Calculations on Pt incorporated on the Co sublattice (PtCo) (next to 6 Sc and 3 Zn) in ZnCoSc (P31m, #157) (1 in 9) with HSE yield a DOS within ~0.4 eV of E_F of 0.543 states/eV per atom.
Calculations on Cl incorporated on the C sublattice (ClC) in Zr₄SiC₂ (Cmcm, #63) (1 in 8) with TM yield a DOS within ~0.4 eV of E_F of 0.469 states/eV per atom.
With HSE, we obtain for ZrHf₆CN₆ (Cm, #8) a DOS within ~0.4 eV of E_F of 0.232 states/eV per atom.
Calculations on Ga substituting for Al in Ti3Ir2NiAl3 (P-62m) (1 in 9) with r²SCAN yield a DOS within ~0.4 eV of E_F of 0.373 states/eV per atom.
With r²SCAN, we obtain for Ca3Ag2Al7 (R-3m) a DOS within ~0.4 eV of E_F of 0.359 states/eV per atom.
With GGA-PBEsol, we obtain for CaBa₇ (Fm-3m, #225) a DOS within ~0.4 eV of E_F of 1.666 states/eV per atom.
With LAK, we obtain for cubic titanium(II) oxide a DOS within ~0.4 eV of E_F of 0.690 states/eV per atom.
With GGA-PBEsol, we obtain for AgInSe2 (C2/m) a DOS within ~0.4 eV of E_F of 0.361 states/eV per atom.
Calculations on a neutral missing La atom (VLa) in Al₇Ag₂La₂Sr (C2/m, #12) (36-atom cell) with OFR2 yield a DOS within ~0.4 eV of E_F of 0.436 states/eV per atom.
With EV93, we obtain for RhHfGe (P31m, #157) a DOS within ~0.4 eV of E_F of 0.569 states/eV per atom.
With GGA-PBEsol, we obtain for a neutral H interstitial (Hᵢ) in Sn₂RuZr₆ (P-62m, #189) (27-atom cell) a DOS within ~0.4 eV of E_F of 0.932 states/eV per atom.
With HSEsol, we obtain for Al₄TiHf (F-43m, #216) a DOS within ~0.4 eV of E_F of 0.254 states/eV per atom.